Computed values

| Compound | System | Method | Remark | Result |
|---|---|---|---|---|
| unsupported 2-cation-layer (100) slab cleaved from ferroelectric o-Hf0.5Zr0.5O2 (Pca21) | polar c axis, alternating Hf/Zr planes, 2 × (O → 2 F) per 26 Å² surface cell on each side | r2SCAN on r2SCAN+rVV10 geometries | not checked against measurements; rough, as the bare film leaves this phase | ΔE per O → 2 F exchange vs. the bare slab (HF in, H2O out, negative if favorable) -2.094 eV |
| a free-standing (001) film of 6 cation layers cut from polar orthorhombic (Pca21) ZrO2 | polar axis c, with 2 × (O replaced by NH) on each face per 27 Å² cell, faces named by its polarization as cut | HSE06 on r2SCAN+rVV10 geometries | not checked against measurements; the film left that phase as it relaxed, and what it became depends on the search; rough, as the bare film leaves this phase | energy of reaction of the bare film with NH3 to release H2O, per O replaced by NH (exothermic if negative) 1.016 eV |
| a free-standing (011) film of 8 cation layers cut from polar orthorhombic (Pca21) HfO2 | polar axis c, with 3 × (O added as a peroxide) on each face per 37 Å² cell | one-shot HSE06 on r2SCAN+rVV10 orbitals and geometries | not checked against measurements; includes the effect of the field from its faces' net charge; rough, as the bare film leaves this phase | energy of the peroxide-bearing film minus that of the bare film and the O2 consumed, per added O 0.926 eV |